Computed values

When the reaction O-SiCl3* + OH → O-SiCl2(OH)* + Cl (ligand's substitution by a radical; following O-H* + SiCl4 → O-SiCl3* + HCl; the grafted Si is bonded to one O of the surface) on α-cristobalite SiO2(101) slab with 4.9 single Si–OH groups per square nanometer of surface (simulation cell of area 1.63 nm²) is calculated with HSE06-D3(BJ)//r²SCAN+rVV10 with a ωB97M-V cluster correction (remark: not checked against measurements; a barrierless path may exist; a lower path may exist), the transition-state energy above the adsorbed reactants is 0.13 eV, the transition state energy ETS referenced to the non-interacting reactants is 0.05 eV, the back-reaction barrier from the surface-bound products is 1.29 eV and the overall activation energy (maximum energy increase from any state to any later state, including desorption) is 0.30 eV.
When the etch step (*Ge)SiHCl2 → *GeH + SiCl2(g) (SiCl2 leaving) on H-covered Ge(111) with one adatom bound to each topmost Ge (in-plane cell area of 1.25 nm²) is calculated with HSE06-D3(BJ)//r²SCAN+rVV10 with a ωB97M-V cluster correction (remark: r2SCAN+rVV10 missed its lab check on barriers), the activation energy barrier is 2.23 eV and the overall activation energy (maximum energy rise from any state to any later state, desorption included) is 2.23 eV.
When the etch step (*N)2(*NH)SiCl + HF(g) → (*N)2(*NH)SiF + HCl(g) (HF replacing Cl) on (0001)-oriented β-Si3N4 covered by NH2 and NH species at respective areal densities of 6.0 and 6.0 per nm² (in-plane cell area of 1.50 nm²) is calculated with r²SCAN+rVV10 (remark: this method missed its lab check on barriers), the intrinsic activation barrier (referenced to the adsorbed reactants) is 1.74 eV.
When the reaction PH3(g) → PH2* + H* (dissociative adsorption) at two top atoms that face each other across a trough (bare Si and bare Si) on Si(110) surface with all other surface sites capped by H (surface supercell of 1.25 nm²) is calculated with r²SCAN+rVV10 (remark: this method missed its lab check on barriers; no saddle was found; the barrier from the intact adsorbed state is unknown), the activation energy from the start of the reaction path is 0.00 eV.
We ran HSE06-D3(BJ)//r²SCAN+rVV10 with a ωB97M-V cluster correction on the reaction F* + H* → HF(g) (recombinative desorption) at the two atoms of one dimer (Si-F and Ge-H) on otherwise chlorine-terminated Si(001)-2×1 surface (simulation cell of area 2.36 nm²) (remark: r2SCAN+rVV10 missed its lab check on barriers) and found that its reaction barrier is 2.59 eV, its back-reaction barrier from the surface-bound products is 0.17 eV and its overall activation energy (maximum energy increase from any state to any later state, including desorption) is 2.84 eV.